Simulation summary

BEEF-vdW on rescaled rev-vdW-DF2 geometries gives a layer of atomic O on the Si/Ti-terminated Ti5Si3(0001) surface (10.4 O atoms/nm²) (remark: the same calculation in rev-vdW-DF2 missed its lab check on pure metals; metastable, as a structure with one of the layer's atoms under the surface lies lower) an E_ads per O atom vs. gas-phase H2O − H2, negative when exothermic of -1.54 eV.

rev-vdW-DF2 gives O(ads) layer on the stepped Ru(10-15) surface (O areal density 4.9 atoms nm⁻²) (remark: this method missed its lab check on pure metals) an E_ads per O atom vs. gas-phase H2O − H2, negative when exothermic of -0.60 eV.